Q: What does PET-OMAD-S (machine-learned potential) give for Zr_V in tetragonal scheelite VBiO4 (1 of 4 replaced)?
A: The substitution energy is -0.7 eV.

Q: What does optB88-vdW give for Ga_B in Ru2Y2BSi2 (#12) (1 of 4 replaced) (remark: doubtful: it includes the strain energy of another functional's geometry)?
A: The substitution energy is 1.7 eV.

Task: estimate the SevenNet-l3i5 (machine-learned potential) result for Si_Al (5-fold site) in Al3Ag2La2 (#12) (1 of 12 replaced).
Answer: substitution energy -0.1 eV

Task: estimate the r2SCAN result for Pb_Mo in AlPd6Mo (#123) (1 of 4 replaced).
Answer: substitution energy -1.1 eV

Q: What does vdW-DF3-opt1 give for Zr_Ti (11-fold site) in Ti2Si3 (#69) (1 of 12 replaced) (remark: doubtful: it includes the strain energy of another functional's geometry)?
A: The substitution energy is -0.5 eV.

Q: What does PET-MAD-S 1.6 (machine-learned potential) give for Cd substituting for Ge in Cr3Ge (Pm-3n) (1 in 8)?
A: The substitution energy is 3.2 eV.

Q: What does r2SCAN+SOC give for Pb substituting for Cu in LaCuO3 (R-3c) (1 in 8) (remark: doubtful)?
A: The substitution energy is 0.6 eV.

Q: What does r2SCAN give for Sn substituting for Sb in ScSbO4 (I41md) (1 in 4)?
A: The substitution energy is 1.4 eV.

Q: What does PBEsol give for Bi substituting for P in K2AuP (Cmcm) (1 in 8)?
A: The substitution energy is 0.6 eV.

Q: What does vdW-DF-C09 give for Ta_Al in monoclinic NbAlO4 (1 of 6 replaced) (remark: doubtful: it includes the strain energy of another functional's geometry)?
A: The substitution energy is 2.3 eV.

Task: estimate the rev-vdW-DF2 result for Al_Ge (site 7 of 7) in Ni3Pt5Ge7Si (#6) (1 of 21 replaced) (remark: doubtful: it includes the strain energy of another functional's geometry).
Answer: substitution energy -0.8 eV

Task: estimate the r2SCAN+rVV10 result for Pd substituting for Si in Zr2Si (I4/mcm) (1 in 8).
Answer: substitution energy 1.6 eV